GGA-PBE predicts that LiPSe2 (space group C2/m) has a closest interatomic contact involving lithium of 2.763 Å.